formula & space group & case & functional & remark & result \\
\hline
C & Fd-3m & Be on C's site next to a vacancy of C, charge +1, spin 1/2, about Cs symmetry, nucleus: C with 3 C at 1.50 to 1.51 Å and 1 Be at 2.03 Å, with the most spin & HSE06 & may not be the lowest state of this charge & ¹³C Fermi contact term a 75.6 MHz; dipolar ¹³C hyperfine coupling constant T (A∥ = a$_{iso}$ + 2T) 30.0 MHz; ∫(ρ↑ − ρ↓) dV over the atom's Voronoi cell 0.271 electrons; s-orbital spin population in the atom's PAW sphere 0.016 electrons; p-orbital spin population in the atom's PAW sphere 0.164 electrons \\
4H-silicon carbide & - & scandium–magnesium defect pair (Sc$_{Si}$–Mg$_{Si}$), 4H polytype, charge 0, spin 3/2, on the hexagonal site of Si and the quasi-cubic site of Si, about Cs symmetry, nucleus: C with 2 Si at 1.82 Å, 1 Mg at 2.08 Å and 1 Sc at 2.10 Å, with the most spin & r2SCAN on HSE06 geometries & the ground state is unsure; in a test radical the isotropic part was over 25% off the all-electron value & ¹³C Fermi contact term a 29.2 MHz; dipolar ¹³C hyperfine coupling constant T (A∥ = a$_{iso}$ + 2T) 17.9 MHz \\